First-principles data

rev-vdW-DF2 gives Mo(CO)5 adsorbed on the Mo(321) surface a shortest bond from adsorbate Mo to surface Mo of 2.79 Å, a shortest bond from adsorbate C to surface Mo of 2.17 Å, a shortest bond from adsorbate O to surface Mo of 2.12 Å, a longest Mo-C bond length within the adsorbate of 2.21 Å and a longest C-O bond length within the adsorbate of 1.42 Å.